Computed values

Q: What does DFT (r2SCAN) give for Cl at the Σ9 (114)[1-10] symmetric tilt grain boundary in fcc Cu (one solute atom per 1.08 nm²) (remark: not checked against measurements)?
A: The free-surface segregation energy from a substitutional site in bulk Cu (negative if bound) (solute at its most stable site on either fracture surface) is -4.02 eV.

Q: What does transition-state theory on rev-vdW-DF2//r2SCAN+rVV10 give for bis(ethylcyclopentadienyl)ruthenium adsorbed on a full inhibitor layer of (dimethylamino)trimethylsilane (bound by SiMe3(NMe2) + H* → SiC3H9* + C2H7N; 2.5 per nm²), less one molecule per cell, on α-cristobalite SiO2(101) with 4.9 single silanols per nm² (1.63 nm² cell, gas at 10 Pa) (remark: not checked against measurements; with estimated vibrations)?
A: The log10 of the equilibrium fractional coverage by the intact molecule, ignoring reactions (250 °C) is -8.1.

Q: What does rev-vdW-DF2 give for (CH3)3CN adlayer on Al-terminated Al3Ta(110) (lateral cell area: 1.4 nm²) (remark: the surface itself rearranges; may be far too high, as forms that rebuild the surface were set aside)?
A: The work function (5.0 per nm²) is 3.70 eV.

Task: estimate the B3LYP-D4/C-PCM result for the first transition state in the aqueous cleavage of the Ge-N bond of Ge(OH)3-NH2 (a cluster model of the oxidised surface of a nitride of Ge) by H3PO4 (3 further explicit waters, etchant at 1 mol/L, associative path; at this point: Ge-O forms).
Answer: Ge-N distance (bond to the leaving group) 1.940 Å, magnitude of the imaginary frequency 59 cm-1, Ge-O distance (forming bond) 2.948 Å and angle between the forming bond and the bond to the leaving group 163 degrees

Task: estimate the hybrid DFT (HSE06) result for an N vacancy with added F near the interface of SiO2 on the polar faces of GaN (Ga-face GaN(0001)/SiO2, interface no. 1, 1.3 Å on the GaN side) (remark: one site in one model; its depth differs with its charge).
Answer: net spin moment (charge state +1) 1 μB, length of the F atom's shortest bond, to Ga (charge state +1) 2.002 Å, intrinsic atomic orbital (IAO) charge of the F atom (charge state +1) -0.46 e and largest Hirshfeld spin of one atom, on Ga (charge state +1) 0.55 μB

Q: What does TASK on r2SCAN+rVV10 geometries give for an MFM capacitor at 0 V (ferroelectric: Pca21 Hf0.5Zr0.5O2 (111), both electrodes: Rh (111)) (6-cation-plane slab with ordered cations, fcc Rh epitaxially strained to the slab, atomically abrupt contacts, no domain walls, zero of polarization at cubic fluorite) (remark: the same calculation in HSE06 missed its lab check)?
A: The electron barrier (interface that the polarization points away from) is 2.45 eV, the electron barrier (interface that the polarization points toward) is 2.56 eV, the hole barrier (interface that the polarization points away from) is 2.87 eV and the hole barrier (interface that the polarization points toward) is 2.76 eV.

Q: What does rev-vdW-DF2//r2SCAN+rVV10 give for the reaction Al* + 3 F* + CO(g) → Al vacancy + AlF3(CO)(g) at a top Al atom (originally bonded to 3 O and 3 F) on fluorinated α-Al2O3(0001), with 15.3 F per nm² (1.37 nm² cell) (remark: not checked against measurements)?
A: The overall reaction energy per atom removed is 3.37 eV.

Task: estimate the PBEsol + Boltzmann transport with a constant mean free path result for Ga1 Pt1 Zr1 (space group No. 190) (r²SCAN geometry) (remark: the same calculation in r2SCAN missed its lab check; so anisotropic that a polycrystal's value can lie far from the mean).
Answer: apparent carrier density from the size of the mean Hall coefficient at 295 K 0.949 ×10²² cm⁻³ and Hall mobility at 295 K per nm of mean free path 1.80 cm²/(V s)

Q: What does a mean-field microkinetic model on optB88-vdW//rev-vdW-DF2 (worse than guessing on published processes) give for RhSi growth on the Si-terminated (011) surface of MnP-type RhSi (lattice parameters b < a < c) by thermal ALD with RhF6 first and SiH2Cl2 second (doses: 10 Pa for 2 s then 100 Pa for 10 s, with 5 s purges) (remark: this model missed its lab check; some by-products' volatility is assumed; saturation is unsure, as dense layers rebuild the surface; a dose's limit may be the assumed depth at some temperatures; near this end, the cycles swing, perhaps falsely, and their mean is taken)?
A: The lowest temperature of the ALD window (scanned from 50 to 400 °C) is 400 °C and the highest temperature of the ALD window (scanned from 50 to 400 °C) is 400 °C.

Q: What does B3LYP-D4/C-PCM give for the second transition state (TS2) in the mechanism by which H3PO4 cleaves the W–O bond of WO2(OH)-OWO2OH (a cluster representing WO3) in water (3 further explicit waters, etchant at 1 mol/L, a path on which the metal first binds the new group; at this point: W-O forms)?
A: The W-O distance (bond to the leaving group) is 1.973 Å, the magnitude of the imaginary frequency is 57 cm-1, the W-O distance (forming bond) is 2.850 Å and the angle between the forming bond and the bond to the leaving group is 82 degrees.

Q: What does HSE06+rVV10 on r2SCAN+rVV10 geometries give for one Pd atom on freestanding single-layer h-BN with an isolated N monovacancy (remark: the same calculation in r2SCAN+rVV10 missed its lab check)?
A: The binding energy (at its deepest site, against the free atom, positive if bound) is 4.55 eV, the energy relative to the free atom (at the transition state for passing through) is -0.65 eV, the energy relative to an adatom on the pristine sheet (at its deepest site) is -3.56 eV and the energy relative to an adatom on the pristine sheet (at the transition state for passing through) is 0.34 eV.

Task: estimate the DFT (r2SCAN) result for Si_i at the 90° Shockley partial in silicon (space group No. 227) (Burgers vector 1/6⟨112⟩, line along ⟨110⟩, glide plane (111), core structure: glide set, with the double-period reconstruction, one defect per 15.4 Å of line).
Answer: distance of its best site from the core's centre (charge 0) 0.2 Å and excess Voronoi volume of its best site in the clean core (charge 0) 0.8 %

Task: estimate the RPBE result for In1 Li2 Mg1 (space group No. 225).
Answer: lattice constant a 6.819 Å

Q: What does r2SCAN-D4//ωB97X-D3(BJ) give for the gas-phase dissociative ionization e⁻ + In(CH2Ph)Cl2 → InCl2 + CH2Ph⁺ + 2 e⁻ (remark: not checked against measurements)?
A: The thermochemical threshold energy at 0 K is 9.22 eV.

Q: What does LDA on r2SCAN+rVV10 geometries give for a free-standing (-201) film of 6 cation layers cut from β (C2/m) Ga2O3 (indexed on a 12.2 × 3.0 × 5.8 Å cell, 2×1 cell, with 4 H2O taken up on each face per 45 Å² cell) (remark: not checked against measurements; some molecules are loosely bound and turn easily; sensitive to the arrangement of H)?
A: The magnitude of the difference between its faces' vacuum levels is 0.01 eV.

Q: What does collision-limit rate theory on r2SCAN-D4//ωB97X-D3(BJ) give for the gas-phase ligand exchange ZrF4 + AlH(CH3)2 → ZrHF3 + Al(CH3)2F (remark: not checked against measurements; no saddle was found, and the real rate may be far lower; the pair may be trapped as a complex)?
A: The log10 of an upper bound on the rate constant in cm³ molecule⁻¹ s⁻¹ (100 °C, high-pressure limit) is -12.8, the log10 of an upper bound on the rate constant in cm³ molecule⁻¹ s⁻¹ (200 °C, high-pressure limit) is -11.9, the log10 of an upper bound on the rate constant in cm³ molecule⁻¹ s⁻¹ (300 °C, high-pressure limit) is -11.3 and the log10 of an upper bound on the rate constant in cm³ molecule⁻¹ s⁻¹ (400 °C, high-pressure limit) is -10.9.

Task: estimate the r2SCAN with semicore states result for a Zn atom (bonded to 4 O at 1.89 to 2.01 Å) (the higher in coupling of 2 such) in amorphous InGaZnO4 (defect-free, quenched sample 6) (remark: such values missed their lab check; a learned potential made the glass).
Answer: quadrupole coupling C_Q of ⁶⁷Zn 29.9 MHz

Q: What does RPBE ΔSCF on r2SCAN+rVV10 geometries give for a Cl atom (bonded to Zr; one of 2 alike) of gaseous dichlorobis(cyclopentadienyl)zirconium (ZrCp2Cl2) (free molecule) (remark: its lab check passed, but lacked some of these elements)?
A: The core-level Cl 2p3/2 binding energy (from the vacuum level, calibrated to one measured line) is 204.04 eV and the core-level Cl 2p3/2 binding-energy shift (relative to Cl bonded to H in gaseous HCl) is -3.35 eV.

Task: estimate the HISS result for H-decorated N_Si near the (001) Si–Al2O3 interface (interface 1 (Al2O3 on the upper Si(001) face), 3.5 Å into the Si) (remark: one site in one model; includes a wider rearrangement of the stack; the passivant doesn't stay bonded at the defect; not checked against measurements).
Answer: binding energy (positive if bound) relative to a free H atom (Fermi level at the VBM of Si) 2.43 eV

Q: What does harmonic transition-state theory on r2SCAN+rVV10//rev-vdW-DF2 give for the reaction Ti(N(CH3)2)2(NH2)(Cp)* + H* → Ti(N(CH3)2)(NH2)(Cp)* + HN(CH3)2* on N/Ti-terminated TiN(100) (remark: the same calculation in rev-vdW-DF2 missed its lab check on barriers)?
A: The log10 of the forward rate constant in s⁻¹ (200 °C, per site at unit coverages) is -0.1, the log10 of the forward rate constant in s⁻¹ (300 °C, per site at unit coverages) is 2.3, the log10 of the forward rate constant in s⁻¹ (400 °C, per site at unit coverages) is 4.0 and the log10 of the backward rate constant in s⁻¹ (300 °C, per site at unit coverages) is -6.0.

Q: What does r2SCAN+rVV10 give for H2O/Ni(100), clean surface (intact molecule, surface coverage 1.04 nm^-2)?
A: The shortest bond from adsorbate O to surface Ni is 2.15 Å and the largest change in O-H bond length on adsorption is 0.009 Å.

Q: What does DFT (r2SCAN) give for V_O in Pt(111)/a-ZrO2/Pt(111) (interface 2, 2.1 Å from the electrode's outermost plane, site bonded to 1 Pt and 3 Zr, 9.9×10¹³ /cm²) (remark: one site in one model)?
A: The number of Bader electrons that the electrode gains from the defect is 0.96 and the shortest distance across the vacancy, Pt-Zr is 3.07 Å.

Q: What does transition-state theory on rev-vdW-DF2//r2SCAN+rVV10 (no better than guessing on published processes) give for the initial uptake of tricarbonyl(trimethylenemethane)ruthenium after the inhibitor aniline (100 Pa; a full layer wherever it stays) on bare Pt(111) vs. a-SiO2 (4.1 OH/nm²) (precursor pressure at the surface 10 Pa) (remark: this method missed its lab check on sticking probabilities; first steps on ideal surfaces, not a film's selectivity; one patch of a glass that a learned potential made; the limits are for a further step that takes 1 s or no time; the reference surface relaxed to a lower form; the slab has a lower form; this approach missed its lab check on selectivity)?
A: The lower limit of log10 of the uptake rate on Pt(111) over that on SiO2 (350 °C) is 7.5 and the upper limit of log10 of the uptake rate on Pt(111) over that on SiO2 (350 °C) is 11.6.

Task: estimate the r2SCAN + transition-state theory with a kT/h prefactor result for a Si dangling bond (backed by two O and one Ge) near the interface of SiO2 on Ge(001) (1.1 Å into the amorphous SiO2 from interface 2, total charge +1, reaction: Si-H + H in a bond of the channel → bare Si + H2) (remark: one path at one site in one model; the bonds that change differ from those named; more than one step, with one saddle converged; the same calculation in HSE06 missed its lab check).
Answer: log10 of the zero-point-corrected forward rate per second (at 125 °C) -8.6, log10 of the zero-point-corrected forward rate per second (at 400 °C) 0.4, log10 of the zero-point-corrected reverse rate per second (at 125 °C) -15.2 and log10 of the zero-point-corrected reverse rate per second (at 400 °C) -3.5

Task: estimate the a collision-limit estimate on ωB97M-V//PBE0-D3(BJ) result for the gas-phase reaction SiH3Me → SiH2Me + H (remark: not checked against measurements).
Answer: log10 of an upper bound on the high-pressure rate constant in s⁻¹ (200 °C) -25.8, log10 of an upper bound on the high-pressure rate constant in s⁻¹ (300 °C) -18.3 and log10 of an upper bound on the high-pressure rate constant in s⁻¹ (400 °C) -13.0

Task: estimate the RPBE//rev-vdW-DF2 result for the reaction Mo(CH2CCH2)Cp(CO)2* → MoCp(CO)2* + CH2CCH2* on Mo(321) (remark: the barrier may be too low, as DFT didn't follow the whole path).
Answer: activation barrier from the adsorbed reactant 1.02 eV

Task: estimate the DFT (PBEsol) result for La_Hf in a-HfO2 between ruthenium electrodes with (0001) surfaces (interface 1, 2.6 Å from the electrode's outermost plane, site bonded to 5 O and 3 Ru, 10.5×10¹³ /cm²) (remark: one site in one model).
Answer: number of Bader electrons that the electrode gains from the defect -0.32 and Bader charge of the La atom 1.92 e

Q: What does B3LYP-D4/C-PCM with no outer waters give for [Fe(NH3)2(H2O)4]2+ in water (octahedral, S = 2)?
A: The bond length from Fe to ammonia is 2.160 Å and the bond length from Fe to water is 2.205 Å.

Task: estimate the DD-PBE0 on HSE06 geometries result for the oxygen vacancy adjacent to the oxygen vacancy in ferroelectric orthorhombic hafnia (charge -1, spin 1/2, on the O site with 4 Hf at a mean 2.18 Å and the O site with 4 Hf at a mean 2.18 Å, about C1 symmetry, nucleus: Hf with 5 O at 2.10 to 2.23 Å, with the most spin) (remark: this charge is never the stable one; the electron may be partly the host's own).
Answer: net spin on the atom (in its Voronoi cell) 0.269 electrons

Task: estimate the r2SCAN+rVV10 result for hexafluoroacetylacetone (enol) adsorbed on Ir(111), with a quarter layer of O in fcc hollows (2×2) (coverage 0.98 per nm², intact) (remark: a bond of the surface opens).
Answer: net Bader charge on the adsorbate 0.32 e and work function change on adsorption -0.09 eV

Task: estimate the transition-state theory on optB88-vdW//r2SCAN+rVV10 result for WF6 adsorbed on disordered RuO2 layer on Ru(0001), with 3.8 OH per nm² (a model of ruthenium's native oxide) (1.57 nm² cell) (remark: not checked against measurements; includes a rearrangement of the surface; its electronic state is in doubt; one patch of a glass that a learned potential made).
Answer: Arrhenius activation energy of molecular desorption (250 °C) 0.90 eV, log10 of the rate constant of molecular desorption in s⁻¹ (150 °C) 6.7, log10 of the rate constant of molecular desorption in s⁻¹ (250 °C) 8.8, log10 of the rate constant of molecular desorption in s⁻¹ (350 °C) 10.2 and log10 of the rate constant of molecular desorption in s⁻¹ (450 °C) 11.1

Q: What does r2SCAN + Landauer transport give for the hcp Ru(0001)/28.1 O atoms per nm²/hcp Ru(0001) junction (stack order bottom → top, close-packed rows ∥) (remark: this method missed its lab check on sharp joins of pure metals; an idealized interface; tunneling, so only an order of magnitude; a lower structure may exist)?
A: The specific resistance is 257 fΩ m², the mean electron reflection probability is 99.8 % and the Landauer conductance per area is 0.003881 ×10¹⁵ S/m².